Calculated properties

* AlN (aluminium nitride), complex of substitutional Ga on the Al site and substitutional Hf on the Al site, charge 0, spin 1/2, about C1 symmetry, nucleus: Al with 4 N at 1.90 to 1.92 Å, 2.98 Å from the atom with the most spin: DD-PBE0 on HSE06 geometries quadrupole coupling eQVzz/h of ²⁷Al -1.81 MHz, net spin on the atom (in its Voronoi cell) 0.124 electrons
* α-Al2O3 [R-3c], Ca on Al's site next to Zr on Al's site, charge +1, spin 1/2, about C1 symmetry, nucleus: Al with 6 O at 1.80 to 2.01 Å, 1.97 Å from the atom with the most spin: r²SCAN on HSE06 geometries quadrupole coupling eQVzz/h of ²⁷Al 4.65 MHz, net spin on the atom (in its Voronoi cell) -0.007 electrons